Calculated properties

Task: estimate the r2SCAN+rVV10 result for initially bare hexagonal La2O3(0001), after replacing 1.7 O per nm² by 2 Cl each (1.20 nm² cell) (remark: from a provisional projection).
Answer: mean Cl-La ICOHP for added Cl bonded to 3 La -2.33 eV and mean Cl-La bond order (ICOBI) for added Cl bonded to 3 La 0.35